First-principles data

B-type Sc2O3 (C2/m), substitutional vanadium impurity at the Sc site (site 3 of 3), 1 out of 12; AK13; net spin magnetisation per cell 2 μB; maximum atom-resolved spin moment 1.918 μB
Cd2Si2As3P (C2); r²SCAN+D4; electron effective mass 0.12 m0
VNi2Al (Fm-3m); r²SCAN; electronic density of states near the Fermi level (within about 0.2 eV) 0.830 states/eV per atom; average band velocity magnitude at EF 2.567 10⁵ m/s
Cu2MnGaSe4 (I-42m), Ga_Mn⁰, 32-atom supercell; r²SCAN; mean outward relaxation of the nearest neighbours around the defect -0.039 Å; maximum atomic displacement in the host lattice 0.064 Å
Pd2PtGe2 (Cmc21); PBEsol; V/N 15.5 Å3/atom
Cs4Pb2Cl4IBr3 (Amm2); PET-MAD-S 1.6 (machine-learned potential); enthalpy of formation -1.83 eV per atom
RuPdO4(100) (Cmmm), 9.5 Å thick film; mBEEF; work function φ 6.83 eV
Pd2AgCu9Sn4 (Pm), Ni_Cu (site 3 of 9), 1 out of 18; HSE06; electronic density of states near the Fermi level (within about 0.4 eV) 0.249 states/eV per atom
Ti5Ru6As(001) (Immm), 19.3 Å thick film; HSE06; work function φ 4.68 eV
Ta2Se (P4/nmm), Pt_Ta (13-fold site), 1 out of 16; r²SCAN+D3(BJ); electronic density of states near the Fermi level (within about 0.4 eV) 0.470 states/eV per atom
MgCdSeTe(11-20) (R3m), 4.4 Å thick film; HISS+SOC; ionisation energy 6.58 eV
CdZn3O4(100) (I-42m), 7.0 Å thick film; PBEsol; electron affinity (EA) 5.96 eV
RuOsTe4 (P2/m), Te_Os⁰, 24-atom supercell; r²SCAN+rVV10 (remark: doubtful: the moment doesn't fit the electron count, so bands are partly filled on this k-mesh); net spin magnetisation per cell 0.519 μB; maximum atom-resolved spin moment 0.076 μB
Zr2Cu2GeSiSb2 (P-4m2), Zr_Ge⁰, 32 atoms per supercell, pure elements as reference; vdW-DF-cx (remark: doubtful: it includes the strain energy of another functional's geometry); E_f 2.02 eV
YNiGa(010) (Pnma), 4.2 Å thick film; HSE06; work function φ 2.86 eV
CaPd4Ga6 (P-6m2); OFR2; V/N 16.7 Å3/atom